Simulation summary

Si0.7Ba0.3O1.7/GaN interface; dielectric-dependent PBE0 (remark: a learned potential made the glass); calculated insulator gap 7.669 eV
TiPdGe/Cd2SeTe (001) Schottky contact; r²SCAN; interface energy 0.41 J/m²
film of cubic AlAs (111)A on cubic CdS (111)B, lattice match 3; r2SCAN+rVV10 with dielectric-dependent hybrid r2SCAN band edges (remark: not checked against measurements); valence offset (film less substrate) 0.90 eV; conduction offset (film less substrate) 0.53 eV
monoclinic Pt3Si (110) covered by hexagonal YCu5 (10-10); r2SCAN+rVV10; work of separation 3.82 J/m²; shortest distance across 2.47 Å; contact potential -2.05 eV
WB2/O-terminated diamond (111) Schottky contact; r²SCAN; interface energy -2.06 J/m²
Al2Zn2O5/GaN interface; dielectric-dependent PBE0 (remark: a learned potential made the glass); calculated insulator gap 5.299 eV
Ta5Si3/Si (001) Schottky contact, with interfacial Sc; r2SCAN with HSE06 band edges (remark: this method failed its lab check); electron barrier 0.36 eV; hole barrier 0.76 eV
Ti0.7Nb0.3O2.15/GaN interface; r2SCAN with hybrid band edges (remark: a learned potential made the glass); hole barrier 1.139 eV
a-SiO2/largely crystalline HfO2 with a layer of (Zr,Lu)Ox, Zr:Lu = 75:25; r2SCAN with HSE06's opening (remark: a learned potential made the glass); calculated slab gap 5.040 eV
h-YInO3 (10-10) covered by rhombohedral Ti8C5 (01-12); r2SCAN+rVV10; shortest distance across 1.84 Å; interface dipole 0.76 eV
KxAg1−xTaO3 (x = 0.5)/CaxPb1−xSnO3 (x = 0.5) heterojunction (substrate: Ca0.5Pb0.5SnO3(001)); a dielectric-dependent hybrid with spin–orbit coupling (remark: this method failed a lab check: barrier for electrons); electron barrier from the first layer into the second 0.277 eV
Ta (110)/BeAl2O4 (101) (olivine structure); r2SCAN+rVV10 (remark: this method failed a lab check: a work of adhesion's change between two substrates); work of separation 2.06 J/m²; work of adhesion (at most twice the metal's surface energy) 2.06 J/m²; contact angle 106 degrees
amorphous Lu1O1.29N0.14 on 4H-SiC; r2SCAN with hybrid band edges (remark: a learned potential made the glass; this method failed a lab check: barrier for electrons); electron barrier -0.459 eV
rhombohedral AgScO2 (01-12) covered by cubic RhSi (100); r2SCAN+rVV10 with HSE06 band edges (remark: this method failed a lab check: a barrier's change between two metals on one substrate); electron barrier 1.14 eV; hole barrier 2.38 eV
Cd(0001) on ZrO2(110) (polar orthorhombic hafnia structure); r2SCAN+rVV10 (remark: this method failed a lab check: a work of adhesion's change between two substrates); work of separation 0.79 J/m²; work of adhesion (at most twice the metal's surface energy) 0.79 J/m²; contact angle 44 degrees
amorphous Hf0.9Mg0.1O1.38N0.35 on SiGe; dielectric-dependent PBE0 (remark: a learned potential made the glass; this method failed its lab check); calculated insulator gap 4.758 eV